Computed values

Calculations on As substituting for Ge (site 2 of 6) in PbSi5Ge6 (P3m1) (1 in 18) with DFT (LDA) (remark: doubtful: it includes the strain energy of another functional's geometry) yield a substitution energy of 0.1 eV.

Calculations on Pb substituting for Tl in Tl2Pt2O7 (Fd-3m) (1 in 8) with DFT-PBEsol yield a substitution energy of -0.3 eV.

Calculations on Sn_Al (site 1 of 3) in Al₁₀Cu₄Ru (I4/mmm) (substitution level 1/20) with r2SCAN+SOC (remark: doubtful: it includes the strain energy of another functional's geometry) yield a substitution energy of 0.6 eV.

Calculations on P substituting for Si in Ca3SiO (Pm-3m) (1 in 7) with DFT-PBEsol yield a substitution energy of -0.7 eV.

Calculations on Co_Ga in NaCl-type GaTe (substitution level 1/16) with DFT-HSE06 yield a substitution energy of 0.8 eV.

With PET-OMAD-S (machine-learned potential), we obtain for Ag substituting for Au (next to 6 Al and 3 Sc) in ScAuAl (P-62c) (1 in 12) a substitution energy of 1.1 eV.

Calculations on N_O (site 1 of 3) in Mg₅O₆Zn (R32) (substitution level 1/24) with DFT-r2SCAN yield a substitution energy of 6.0 eV.

With DFT-PBEsol, we obtain for Pt substituting for Ni in ZrNiB4 (Cmmm) (1 in 4) a substitution energy of 1.0 eV.